* interstitial F in loosely packed, low-density amorphous InGaZnO4 (4.75 g/cm³), site occupied as fluoride at defect charge -1, F lying 2.14 and 2.22 Å from two In cations and 2.34 Å from one Ga, electron chemical potential at the CBM, ½F2 reference state: HSE06 (relaxed in HSE06) (remark: a learned potential made the glass; not checked against measurements; one site in one model) formation energy (charge -1) -3.87 eV
* α-cristobalite SiO2(101) with 4.9 Q3 silanols (single Si-OH) per nm², reaction O-WF5* + Si2H6 → O-WHF4* + SiH2(SiH3)F (ligand swap with a co-reactant; following O-H* + WF6 → O-WF5* + HF; the grafted W is bonded to one O of the surface), cell cross-section 1.63 nm² parallel to the surface: r2SCAN+rVV10 length of the new W-H bond in the product 1.68 Å